[MACE-MPA-0 (machine-learned potential)] HfSi (P6_3/mmc, #194) (remark: doubtful: it relaxed to a cell whose proportions differ from the given one's by over 8%): E_form = -0.46 eV per atom; vs lab value: HfSi (Pnma): formation enthalpy -34 kcal/mol (298 K, listed as formation energy)
[r2SCAN] Au4PbSiP2Sb2 (Amm2) (remark: doubtful: it includes the strain energy of another functional's geometry): E_form = 0.17 eV per atom
[PET-OMAD-S (machine-learned potential)] ZrTiTe2P, ultrathin sheet: E_form = -1.03 eV per atom
[PET-OMat-S+D3(BJ) (machine-learned potential)] Lu3Pt2NiBi3 (Imm2, #44): E_form = -0.86 eV per atom
[MACE-MPA-0 (machine-learned potential)] TiMoN2 (P-3m1): E_form = -0.97 eV per atom
[r²SCAN+SOC] Zr2CN (P4/mmm, #123) (remark: doubtful: it includes the strain energy of another functional's geometry): E_form = -1.55 eV per atom
[LDA] Mo4S7Se (P3m1, #156) (remark: doubtful: it includes the strain energy of another functional's geometry): E_form = -1.04 eV per atom
[PBE+D3] Bi4S3Se3 (C2/m, #12), ultrathin sheet, 1 layer (remark: doubtful: it includes the strain energy of another functional's geometry): E_form = -0.36 eV per atom
[WC] LaYH6O6 (P-6, #174) (remark: doubtful: it includes the strain energy of another functional's geometry): E_form = -2.07 eV per atom
[PBE] Al2InF9 (P-3m1, #164): E_form = -3.14 eV per atom
[MACE-MPA-0 (machine-learned potential)] Ti3Ni3Cd2Si (Amm2, #38): E_form = -0.31 eV per atom
[PBE] Ti4VCN4 (Immm, #71) (remark: doubtful: it includes the strain energy of another functional's geometry): E_form = -1.43 eV per atom
[rSCAN] In6Ga4P6SbAs3 (Pm) (remark: doubtful: it includes the strain energy of another functional's geometry): E_form = -0.34 eV per atom
[PET-MAD-S 1.6 (machine-learned potential)] Ti2ZrNbGe2Si6 (C222, #21): E_form = -0.48 eV per atom
[LDA] A15 Nb3Ge (Pm-3n, #223): E_form = -0.34 eV per atom
[PET-OMat-S (machine-learned potential)] Cs2PbGeI2Br4 (I4/mmm, #139): E_form = -1.24 eV per atom